Simulation summary

GaAl3PAs3 [Cm], +1.6% uniaxial strain along [010], other dimensions held by WC => harmonic average of the effective mass of holes over crystal directions 0.216 mₑ, E(ε) − E(0) 2.406 meV atom⁻¹, σ_uniaxial (tensile > 0) 2.158 GPa
B1 HfC by r²SCAN => K_0 251 GPa; vs measured: bulk modulus 243 GPa (rock salt, single crystal, from measured single-crystal elastic constants)
Mo2 Re1 Se8 Ti1 [P-6m2, no. 187] by rev-vdW-DF2 => atomic volume 20.8 Å3/atom
Al1 In4 P3 Sb2 [Cm, no. 8] by HSEsol => calculated band gap 0.49 eV